crystal  system  functional  remark  result
polar orthorhombic (Pca21) HfO2 with uncompensated vacancies on 3.12% of the O sites  stress-free, Hf32O62 cell  DFT (r2SCAN)  not checked against measurements  mean static relative permittivity at constant strain 21.8; average high-frequency dielectric constant ε$_{∞}$ 5.05; κ along the long axis a (static, fixed strain) 19.6; ε$_{b}$ at fixed strain (static) 23.8; clamped static relative permittivity along the polar axis c 22.1
monoclinic HfO$_{2}$ (P21/c) with compensating vacancies on 3.12% of the O sites and 6.25 cat.% Sr successively filling adjacent cation planes perpendicular to the b axis of the polar phase  Hf$_{30}$Sr$_{2}$O$_{62}$ supercell, zero stress  r2SCAN+rVV10  -  mean static relative permittivity at constant strain 17.1; minimum principal value of the static relative permittivity tensor at fixed strain 14.3; median principal value of the static relative permittivity tensor, constant strain 17.8; maximum principal static dielectric constant, strain-clamped 19.1
tetragonal (P42/nmc) HfO2 with Gd on 12.5% of the cation sites, Ce on 6.25% of the cation sites and compensating vacancies on 3.12% of the O sites  stress-free, one quasi-random Hf26Gd4Ce2O62 cell  DFT-PBEsol  the same calculation in r2SCAN+rVV10 missed its lab check; the tetragonal cell is distorted, and is tetragonal only on average  mean static relative permittivity at constant strain 29.6; minimum principal value of the static relative permittivity tensor at fixed strain 27.4; median principal value of the static relative permittivity tensor, constant strain 28.6; maximum principal static dielectric constant, strain-clamped 32.7
beryllium-doped tetragonal ZrO$_{2}$ (space group P42/nmc) with Be on 3.12% of its cation sites and compensating vacancies on 1.56% of its O sites  Zr$_{31}$BeO$_{63}$ SQS supercell, one configuration, matched to the polar phase's (001) plane at -2% biaxial strain, own lowest-energy orientation  r2SCAN+rVV10  this method missed its lab check  mean static relative permittivity at constant strain 38.4; static permittivity normal to the film at fixed strain, with its fourfold axis in the film's plane 50.5; minimum principal value of the static relative permittivity tensor at fixed strain 19.4; median principal value of the static relative permittivity tensor, constant strain 43.9; maximum principal static dielectric constant, strain-clamped 51.9